Simulation summary

transition-state theory on rev-vdW-DF2//r²SCAN+rVV10 predicts that H2 adsorbed on amorphous SiO2 with 4.1 OH per nm², carrying the product of O-H* + RuCp2 → O-Ru(C5H5)* + CpH (at a gas pressure of 10 Pa, in a 1.45 nm² simulation cell) (remark: not checked against measurements; one patch of a glass that a learned potential made; the precursor's own reaction is doubtful; the slab has a lower form) has a log₁₀ of the equilibrium fractional surface coverage of the undissociated molecule at 250 °C, reactions excluded of -7.9.

transition-state theory on rev-vdW-DF2//r²SCAN+rVV10 predicts that (cyclopentadienyl)tris(dimethylamido)hafnium adsorbed on a full inhibitor layer of iodoethane (bound by EtI → C2H4* + I* + ½ H2; 2.7 per nm²) on bare tungsten(110) (at a gas pressure of 10 Pa, in a 1.48 nm² simulation cell) (remark: not checked against measurements; with estimated vibrations) has a log₁₀ of the equilibrium fractional surface coverage of the undissociated molecule at 250 °C, reactions excluded of -9.9.